Simulation summary

RPBE + defect scattering theory run on ScAl2 in Fd-3m, #227, off-center Cl on the Al site (remark: not checked against measurements) finished: residual resistivity in the dilute limit = 28.1 μΩ cm per at.%
LAK + defect scattering theory run on W5Si3 in I4/mcm, C on Si's site, the 4a Si site (remark: not checked against measurements; may not be converged with the cell's size; spin-orbit coupling would change it) finished: residual resistivity in the dilute limit (averaged over directions) = 39.9 μΩ cm per at.%